First-principles data

| formula | case | functional | remark | net Co growth per cycle (300 °C) [atoms/nm²] | net Si growth per cycle (300 °C) [atoms/nm²] |
|---|---|---|---|---|---|
| thermal atomic layer deposition of CoSi from Co(CH2CHCH2)(CO)3 followed by SiH4 on the mixed Co/Si-terminated CoSi(100) surface | doses: 10 Pa for 2 s then 100 Pa for 10 s, with 5 s purges | a mean-field microkinetic model on r²SCAN+rVV10//rev-vdW-DF2 (worse than guessing on published processes) | this model missed its lab check; growth from the precursor alone may be false; the model has no sink for the precursor's carbon, so any that stays limits growth; the slab's lower magnetic state isn't used; no growth of CoSi, with solid SiC favoured; that may be false, as this functional puts deposition too far uphill | 0.038 | 0.076 |